Calculated properties

Compound; Case; Theory; Remark; Result
Al2O3 (amorphous, bare surface); "surface Al atom (bonded to 5 O; 2.4 Å below the adsorbate-free surface's top heavy atom; one of 2 alike) beside intact adsorbed pyridine, coverage 0.90 × 10¹⁴ cm⁻²"; PBEsol ΔSCF on r²SCAN+rVV10 geometries; "one small patch, and a learned potential made the glass; its calibration, in a metal, may not carry over; a bond of the surface opens"; Al 2p3/2 BE (vs. E_vac of the adsorbate-free surface, one-point calibration to experiment) 79.90 eV
bare (111)-oriented aluminum surface; "surface Al atom (bonded to 6 Al, and to N of the adsorbate; 0.6 Å above the adsorbate-free surface's top heavy atom; one of 2 alike) beside intact adsorbed Ti(NMe2)4, coverage 0.91 × 10¹⁴ cm⁻²"; RPBE ΔSCF on r²SCAN+rVV10 geometries; "its lab check passed, but had no case like this; partly dissociated, with a bond stretched by over 18%"; "Al 2p3/2 BE (vs. EF, one-point calibration to experiment) 72.95 eV; Al 2p3/2 CLS relative to the substrate component 0.30 eV"
clean AlN(10-10); "surface Al atom (bonded to 3 N, and to N of the adsorbate; 0.1 Å above the adsorbate-free surface's top heavy atom) beside intact adsorbed SiH3(NMe2), coverage 1.08 × 10¹⁴ cm⁻²"; PBEsol ΔSCF on r²SCAN+rVV10 geometries; "its lab check passed, but had no case like this; its calibration, in a metal, may not carry over; at best metastable, as a reacted form is lower"; Al 2p3/2 BE (vs. E_vac of the adsorbate-free surface, one-point calibration to experiment) 77.85 eV